Task: estimate the MACE-MPA-0+D3(BJ) (machine-learned potential) result for CsLuHf2O6 (Amm2) (pressurized to 1.5 GPa).
Answer: volume 14.1 Å³ per atom